First-principles data

formula; space group; case; theory; remark; DOS within ~0.2 eV of EF [states/eV per atom]
Mg₄ScZn₅; P4/mmm, #123; (110) surface plane, 6.9 Å slab; r²SCAN; doubtful: the cells may differ in a second way, such as a distortion that only some of them made, so their differences needn't come from the stated change; 0.526
AgCu₉; P4/mmm, #123; (110) surface plane, 7.3 Å slab; r²SCAN; -; 0.329